DFT results

rhombohedral Ag2RhCl6 (space group R-3, no. 148), neutral point defect O_i, pure-element reservoirs, 36-atom supercell | MACE-MPA-0 (machine-learned potential) (remark: doubtful: it includes the strain energy of another functional's geometry) | E_form 2.6 eV